First-principles data

compound & space group & case & functional & remark & enthalpy of formation [eV/atom] & lab value \\
\hline
alpha-NaS & P-62m & - & r²SCAN & - & -1.02 & formation enthalpy -94.9 kcal/mol for Na2S2 (298 K) \\
Hf2ZrGeO8 & P-4m2 & - & GGA-PBE & doubtful: it includes the strain energy of another functional's geometry & -2.89 & - \\
Ti3AlSi & No. 221 & - & MACE-MPA-0 (machine-learned potential) & - & 0.13 & - \\
LiAlPb2O6 & P4/mmm & - & SevenNet-0 (machine-learned potential) & - & -0.71 & - \\
Tb2Co3P5 & No. 72 & - & GGA-PBE & - & -0.87 & - \\
ordered GaSe0.75S0.25 & - & atomically thin sheet & LAK & doubtful: it includes the strain energy of another functional's geometry & -0.71 & - \\
LaAlO3 & No. 194 & - & GGA-PBE & - & -3.10 & LaAlO3 (perovskite, R-3c): formation enthalpy -1801.6 kJ/mol (298 K) \\
SrPbIr2O6 & No. 31 & - & SevenNet-l3i5 (machine-learned potential) & - & -1.16 & - \\